* TlBiTe2, film with its surfaces parallel to the (11-20) planes, ~11 Å thick, outermost Bi replaced by Lu: PBEsol average nearest-neighbor distance ⟨dNN⟩ 3.045 angstrom, out-of-plane distance between the outermost atoms 9.211 angstrom, separation between a replacement atom and the closest atom in the rest of the thin film 2.865 angstrom
* NbN, film with its surfaces parallel to the (10-10) planes, ~8 Å thick, outermost Nb replaced by Mo: PBE average nearest-neighbor distance ⟨dNN⟩ 2.148 angstrom, out-of-plane distance between the outermost atoms 6.307 angstrom, separation between a replacement atom and the closest atom in the rest of the thin film 2.112 angstrom
* TaNb2C3(001) surface (Immm, no. 71), 19.0 Å thick: PBE average nearest-neighbor distance ⟨dNN⟩ 2.197 angstrom, z_max − z_min of the slab's atomic positions 17.38 angstrom, closest atom–atom distance 2.089 angstrom
* Co (Fm-3m), (110) surface, 10.0 Å film: PBE average nearest-neighbor distance ⟨dNN⟩ 2.406 angstrom, z_max − z_min of the slab's atomic positions 8.463 angstrom, closest atom–atom distance 2.364 angstrom
* MoSTe (R3m), sheet, 2 layers: PBE+D3(BJ) average nearest-neighbor distance ⟨dNN⟩ 2.518 angstrom, out-of-plane distance between the outermost atoms 9.884 angstrom, mean spacing of neighbouring layers 6.495 angstrom
* SnCdSeTe(11-20) surface (R3m, no. 160), 8.5 Å thick: PBEsol average nearest-neighbor distance ⟨dNN⟩ 2.728 angstrom, z_max − z_min of the slab's atomic positions 7.306 angstrom, closest atom–atom distance 2.672 angstrom
* InSbSeTe2 (R3m, no. 160), ultrathin sheet, N = 2 layers: PBE+D3(BJ) average nearest-neighbor distance ⟨dNN⟩ 2.930 angstrom, out-of-plane distance between the outermost atoms 16.43 angstrom, mean spacing of neighbouring layers 9.632 angstrom
* ScGe (Cmcm), (001) surface, 5.6 Å film: PBEsol average nearest-neighbor distance ⟨dNN⟩ 2.661 angstrom, z_max − z_min of the slab's atomic positions 4.005 angstrom, closest atom–atom distance 2.540 angstrom
* Janus PtSSe (P3m1, no. 156), ultrathin sheet, N = 2 layers: PBE+D3(BJ) average nearest-neighbor distance ⟨dNN⟩ 2.447 angstrom, out-of-plane distance between the outermost atoms 7.403 angstrom, mean spacing of neighbouring layers 4.857 angstrom
* ordered InP0.5Sb0.5(11-20) surface (P3m1, no. 156), 8.7 Å thick: PBEsol average nearest-neighbor distance ⟨dNN⟩ 2.592 angstrom, z_max − z_min of the slab's atomic positions 7.643 angstrom, closest atom–atom distance 2.500 angstrom
* TiSi (Cmmm), (010) surface, 16.5 Å film: PBEsol average nearest-neighbor distance ⟨dNN⟩ 2.620 angstrom, z_max − z_min of the slab's atomic positions 14.51 angstrom, closest atom–atom distance 2.619 angstrom
* Fe3Pt, film with its surfaces parallel to the (111) planes, ~9 Å thick, outermost Fe replaced by Cu: PBE average nearest-neighbor distance ⟨dNN⟩ 2.601 angstrom, out-of-plane distance between the outermost atoms 6.487 angstrom, separation between a replacement atom and the closest atom in the rest of the thin film 2.618 angstrom
* ordered InTe0.5Se0.5 (Cm, no. 8), ultrathin sheet, thickness 1 layer: PBE+D3(BJ) average nearest-neighbor distance ⟨dNN⟩ 2.726 angstrom, out-of-plane distance between the outermost atoms 5.819 angstrom, lattice parameter a 4.183 angstrom, lattice parameter b 21.58 angstrom
* AuInSe2(11-20) surface (R3m, no. 160), 6.5 Å thick: PBEsol average nearest-neighbor distance ⟨dNN⟩ 2.523 angstrom, z_max − z_min of the slab's atomic positions 5.014 angstrom, closest atom–atom distance 2.454 angstrom
* TaMoN(100) surface (P4/nmm, no. 129), 4.6 Å thick: PBEsol average nearest-neighbor distance ⟨dNN⟩ 2.042 angstrom, z_max − z_min of the slab's atomic positions 3.062 angstrom, closest atom–atom distance 1.991 angstrom
* CoNiSi4(11-20) surface (R-3m, no. 166), 5.6 Å thick: LDA average nearest-neighbor distance ⟨dNN⟩ 2.270 angstrom, z_max − z_min of the slab's atomic positions 3.800 angstrom, closest atom–atom distance 2.249 angstrom